Calculated properties

Ta2VSi2 [P4/mbm], (100) surface, 12.9 Å film | PET-OMat-S (machine-learned potential) | surface energy 2.5 J/m2
(11-20)-oriented ZrCrAlC surface [P-6m2], t_film = 6.1 Å | PBEsol | surface energy 2.1 J/m2
(100)-oriented BaZnIn3 surface [I4mm], t_film = 4.7 Å | PBEsol | density of states within about 0.2 eV of the Fermi level 0.580 states/eV per atom
Y5CuTe4 [I4/m], Ag incorporated on the Cu sublattice (AgCu), substitution level 1/4 | HSE06 | substitution energy -0.1 eV